First-principles data

According to DFT (r2SCAN), Pd (Fm-3m, cubic) has a mean density of states in a window of roughly ±0.2 eV centred on EF of 2.176 states/eV per atom, a mean magnitude of the group velocity on the Fermi surface of 2.918 10⁵ m/s, a polycrystalline shear modulus in the Voigt-Reuss-Hill approximation of 46.68 GPa, an aggregate Young's modulus Y (VRH) of 129.2 GPa, an elastic tensor component C11 of 216.8 GPa and an elastic tensor component C12 of 169.4 GPa. Measurements on Pd (Fm-3m) find a shear modulus of 43 GPa (polycrystal, coarse-grained, fully dense), a Young's modulus of 117 GPa (fcc), a C11 of 227.1 GPa (single crystal, 300 K) and a C12 of 176.04 GPa (fcc, single crystal, 300 K, adiabatic).

According to DFT (PBEsol), Cu3Al (P63/mmc) (-2.25% biaxial strain in the (10-10) plane) has a mean density of states in a window of roughly ±0.2 eV centred on EF of 0.306 states/eV per atom, a strain energy of 9.882 meV per atom and an average in-plane stress (σxx + σyy)/2 (tensile > 0) of -6.118 GPa.

At the SCAN level, beta-ZrSi (Cmcm) (+1.5% uniaxial strain along [100]) shows a mean density of states in a window of roughly ±0.2 eV centred on EF of 0.256 states/eV per atom and a mean magnitude of the group velocity on the Fermi surface of 4.926 10⁵ m/s.

At the DFT (r2SCAN) level, MnPt3 (P63/mmc, hexagonal) (using the MnFe3 cell parameters) shows a mean density of states in a window of roughly ±0.2 eV centred on EF of 1.599 states/eV per atom, a polycrystalline shear modulus in the Voigt-Reuss-Hill approximation of 120.7 GPa, an aggregate Young's modulus Y (VRH) of 330.8 GPa, an elastic tensor component C11 of 611.6 GPa, an elastic tensor component C12 of 324.2 GPa and an elastic tensor component C13 of 328.2 GPa.

At the DFT (r2SCAN) level, Cu3Ag (Pmm2, orthorhombic) shows a mean density of states in a window of roughly ±0.2 eV centred on EF of 0.307 states/eV per atom.

At the DFT (PBEsol) level, KNp2Te6 (Immm, orthorhombic) ((001) in-plane biaxial strain of +3%) shows a mean density of states in a window of roughly ±0.2 eV centred on EF of 1.770 states/eV per atom, a spin polarization ratio near the Fermi energy of 89.98 %, a strain energy of 14.06 meV per atom and an average in-plane stress (σxx + σyy)/2 (tensile > 0) of 2.190 GPa.

At the DFT (PBEsol) level, Sc2FeRu3C2P2 (Cm, monoclinic) shows a mean density of states in a window of roughly ±0.2 eV centred on EF of 0.397 states/eV per atom.

According to DFT (PBEsol), AgPtCu2 (P2/c, monoclinic) ((001) in-plane biaxial strain of +2%) has a mean density of states in a window of roughly ±0.2 eV centred on EF of 0.386 states/eV per atom, a strain energy of 9.135 meV per atom and an average in-plane stress (σxx + σyy)/2 (tensile > 0) of 5.220 GPa.

According to LAK, TaAg2Cu (P4/mmm, tetragonal) has a mean density of states in a window of roughly ±0.2 eV centred on EF of 0.517 states/eV per atom and a mean magnitude of the group velocity on the Fermi surface of 5.760 10⁵ m/s.

According to r2SCAN+rVV10, TaW6Ru (P4/mmm, tetragonal) has a mean density of states in a window of roughly ±0.2 eV centred on EF of 0.654 states/eV per atom.

At the HSE12s level, Mg3RuPd2Sn3 (P-62m, hexagonal) (remark: doubtful) shows a mean density of states in a window of roughly ±0.2 eV centred on EF of 0.397 states/eV per atom.

According to DFT (r2SCAN), Zr4Ga2S (C2/m, monoclinic) has a mean density of states in a window of roughly ±0.2 eV centred on EF of 0.676 states/eV per atom.

At the BEEF-vdW level, Ag2NiSn (P4/nmm) shows a mean density of states in a window of roughly ±0.2 eV centred on EF of 0.495 states/eV per atom, a polycrystalline shear modulus in the Voigt-Reuss-Hill approximation of 22.45 GPa, an aggregate Young's modulus Y (VRH) of 61.65 GPa, an elastic tensor component C11 of 119.5 GPa, an elastic tensor component C12 of 53.55 GPa and an elastic tensor component C13 of 75.55 GPa.

According to DFT (r2SCAN), Ta2PdS6 (C2/m) has a mean density of states in a window of roughly ±0.2 eV centred on EF of 0.090 states/eV per atom.

At the hybrid DFT (HSE06) level, ScAuPd4 (F-43m, cubic) (using the ErAuPd4 cell parameters) shows a mean density of states in a window of roughly ±0.2 eV centred on EF of 0.461 states/eV per atom.

According to DFT (r2SCAN), TaW3C2N2 (Cm, monoclinic) (uniaxially strained by +0.8% along [001]) has a mean density of states in a window of roughly ±0.2 eV centred on EF of 0.216 states/eV per atom, a strain energy of 1.298 meV per atom and a uniaxial normal stress (compression negative) of 4.952 GPa.